First-principles data

a-SiO₂ with a surface OH coverage of 4.1 per nm², reaction Ru(tmm)(CO)3 → Ru(tmm)(CO)2* + CO (Ru(tmm)(CO)3 = tricarbonyl(trimethylenemethane)ruthenium) at a full inhibitor layer of CF3COOH (bound by CF3COOH + OH* → C2O2F3* + H2O; 3.4 per nm²), less one molecule per cell,, 1.45 nm² cell, gas at 10 Pa by transition-state theory on HSE06-D3(BJ)//r2SCAN+rVV10 (remark: not checked against measurements; an unconfirmed saddle; one patch of a glass that a learned potential made; the slab has a lower form; with estimated vibrations) → log10 of the net rate per site in s⁻¹ at 150 °C, for this reaction in the absence of competing ones -18.5, log10 of the net rate per site in s⁻¹ at 250 °C, for this reaction in the absence of competing ones -15.3, log10 of the net rate per site in s⁻¹ at 350 °C, for this reaction in the absence of competing ones -13.1